DFT results

Q: What does LAK on r²SCAN geometries give for an O atom (bonded to 1 In, 1 Ga and 1 Zn; 3.34 Å from the defect) at interstitial H (charge +1; as a hydroxyl; nearest metals Ga at 2.3 Å, Ga at 2.6 Å, In at 2.8 Å, In at 3.1 Å and In at 3.1 Å) in amorphous InGaZnO₄ generated with a cooling rate of 3 K/ps (remark: such values missed their lab check; a learned potential made the glass)?
A: The quadrupole coupling C_Q of ¹⁷O is 5.14 MHz.